Task: estimate the r²SCAN result for TiCoAl in I4mm.
Answer: electronic density of states near the Fermi level (within about 0.2 eV) 0.922 states/eV per atom, avg. Fermi velocity v_F 2.217 10⁵ m/s, Drude plasma energy ħω_p averaged over directions 3.391 eV, ħω_p,ab 3.293 eV, Drude plasma frequency for light polarized along c 3.579 eV and product of resistivity and electron mean free path, averaged over directions 13.02 10⁻¹⁶ Ω m²

Q: What does SCAN+rVV10 give for In₄PNSb₂ in Amm2?
A: The electronic density of states near the Fermi level (within about 0.2 eV) is 0.270 states/eV per atom.

Q: What does WC give for SbGa₃P₂As₂ in P3m1 (under 4 GPa)?
A: The electronic density of states near the Fermi level (within about 0.2 eV) is 0.294 states/eV per atom.

Task: estimate the HSE06 result for SrFeCoSi2 in I-4m2.
Answer: electronic density of states near the Fermi level (within about 0.2 eV) 0.292 states/eV per atom, Voigt–Reuss–Hill shear modulus 74.21 GPa, E_VRH 170.1 GPa, elastic stiffness constant C11 270.3 GPa, elastic stiffness constant C12 32.43 GPa and elastic stiffness constant C13 32.16 GPa

Task: estimate the OFR2 result for cubic Laves phase NbCo₂ ((001) plane strained biaxially by +1%).
Answer: electronic density of states near the Fermi level (within about 0.2 eV) 1.561 states/eV per atom, energy relative to the unstrained structure 2.699 meV atom⁻¹ and avg. in-plane stress (+ = tension) 3.897 GPa

Task: estimate the r2SCAN+D3(BJ) result for 4H-silver in P6₃/mmc.
Answer: electronic density of states near the Fermi level (within about 0.2 eV) 0.262 states/eV per atom and avg. Fermi velocity v_F 14.29 10⁵ m/s

Task: estimate the HSE06 result for PtRh₂Cd in Cmmm.
Answer: electronic density of states near the Fermi level (within about 0.2 eV) 0.630 states/eV per atom and avg. Fermi velocity v_F 5.835 10⁵ m/s

Task: estimate the LDA (VWN) result for L12 MnNi3 in Pm-3m (+2% uniaxial strain along [110], other dimensions held).
Answer: electronic density of states near the Fermi level (within about 0.2 eV) 1.278 states/eV per atom, avg. Fermi velocity v_F 2.183 10⁵ m/s, spin polarization ratio near the Fermi energy 12.72 % and largest atomic spin magnetic moment 3.017 μ_B
Experiment gives unstrained MnNi3 (Pm-3m) an ordered moment of 3.15 μB (for Mn, atomically ordered alloy, approximate value).

Q: What does HSE06 give for Ta₂ZnAl in Amm2?
A: The electronic density of states near the Fermi level (within about 0.2 eV) is 0.350 states/eV per atom, the avg. Fermi velocity v_F is 4.711 10⁵ m/s, the Voigt–Reuss–Hill shear modulus is 67.65 GPa, the E_VRH is 178.8 GPa, the Poisson's ratio (Voigt–Reuss–Hill average) is 0.322 and the longitudinal acoustic velocity (polycrystalline average) is 4.724 km/s.

Task: estimate the TPSS result for TiW₂ in Fd3̄m.
Answer: electronic density of states near the Fermi level (within about 0.2 eV) 0.468 states/eV per atom

Q: What does WC give for ZnSc₂O in R3m (in the MgSc₂O lattice)?
A: The electronic density of states near the Fermi level (within about 0.2 eV) is 0.848 states/eV per atom and the avg. Fermi velocity v_F is 2.274 10⁵ m/s.

Task: estimate the HSE06 result for OsSi2 in P4/mmm.
Answer: electronic density of states near the Fermi level (within about 0.2 eV) 0.153 states/eV per atom, Voigt–Reuss–Hill shear modulus 113.1 GPa, E_VRH 288.1 GPa, elastic stiffness constant C11 424.3 GPa, elastic stiffness constant C12 84.08 GPa and elastic stiffness constant C13 101.6 GPa

Q: What does HSE06 give for PdTe₅ in P2/m (+1.8% shear, axes [100] and [010])?
A: The electronic density of states near the Fermi level (within about 0.2 eV) is 0.287 states/eV per atom, the energy relative to the unstrained structure is 1.015 meV atom⁻¹ and the τ_shear is 0.482 GPa.

Q: What does AM05 give for V3B4 in Immm (-2% uniaxial strain along [100])?
A: The electronic density of states near the Fermi level (within about 0.2 eV) is 0.412 states/eV per atom.

Q: What does HSE06 give for Ba₃LaC₄ in I4/mmm (in the Ba₃LaO₄ lattice) (remark: doubtful: a missing or small moment may come from starting with too little spin, or none)?
A: The electronic density of states near the Fermi level (within about 0.2 eV) is 0.610 states/eV per atom.

Task: estimate the HSE03 result for La₄Al₂O in I4/mmm.
Answer: electronic density of states near the Fermi level (within about 0.2 eV) 0.609 states/eV per atom

Task: estimate the LDA result for LaAgCuGa₃ in P6̄m2.
Answer: electronic density of states near the Fermi level (within about 0.2 eV) 0.323 states/eV per atom

Q: What does BEEF-vdW give for Ta2W4Mo in R-3m (+1.6% uniaxial strain along [0001])?
A: The electronic density of states near the Fermi level (within about 0.2 eV) is 0.380 states/eV per atom, the energy relative to the unstrained structure is 3.213 meV atom⁻¹ and the applied uniaxial stress (σ > 0 for tension) is 3.852 GPa.

Task: estimate the r2SCAN+SOC result for MnRh₂Al₃ in P4/mmm ((110) plane strained biaxially by +3%).
Answer: electronic density of states near the Fermi level (within about 0.2 eV) 0.309 states/eV per atom, largest atomic spin magnetic moment 3.167 μ_B and largest magnitude of the atomic orbital moment μ_L 0.002 μ_B

Q: What does BLYP give for Pd in Fm-3m (+1.6% uniaxial strain along [111])?
A: The electronic density of states near the Fermi level (within about 0.2 eV) is 2.489 states/eV per atom, the avg. Fermi velocity v_F is 2.536 10⁵ m/s, the Drude plasma energy ħω_p averaged over directions is 6.516 eV, the ħω_p,ab is 6.620 eV, the Drude plasma frequency for light polarized along c is 6.303 eV and the product of resistivity and electron mean free path, averaged over directions is 4.863 10⁻¹⁶ Ω m².
In the lab, unstrained Pd (Fm-3m) shows a plasma energy of 6.5 eV (crystalline, Drude range up to 0.16 eV, damping 0.16 eV, optical), a plasma energy of 5.67 eV (from infrared Drude fit, optical) and a plasma energy of 5.5 eV.

Q: What does LDA give for Ti₂CSi MAX phase (remark: doubtful)?
A: The electronic density of states near the Fermi level (within about 0.2 eV) is 0.385 states/eV per atom.

Q: What does r2SCAN+SOC give for CoPt₂Ni in P4/mmm?
A: The electronic density of states near the Fermi level (within about 0.2 eV) is 0.910 states/eV per atom, the largest atomic spin magnetic moment is 2.183 μ_B and the largest magnitude of the atomic orbital moment μ_L is 0.086 μ_B.

Q: What does vdW-DF-cx give for CoPSe (cobalt phosphoselenide) in Pmn2₁?
A: The electronic density of states near the Fermi level (within about 0.2 eV) is 0.124 states/eV per atom.

Q: What does vdW-DF-cx give for La₂Co₃Ge in R3̄m?
A: The electronic density of states near the Fermi level (within about 0.2 eV) is 0.728 states/eV per atom.